| Crystal | Case | Functional | Remark | ΔE<sub>seg</sub>, most stable site, referenced to the like site in bulk Al<sub>3</sub>Sc (negative for binding) [eV] |
|---|---|---|---|---|
| Ti substituting for Al at the Σ5 (310)[001] symmetric tilt grain boundary in L12 Al<sub>3</sub>Sc | number of solute atoms per unit GB area = 0.95 nm⁻² | RPBE | not checked against measurements | -1.26 |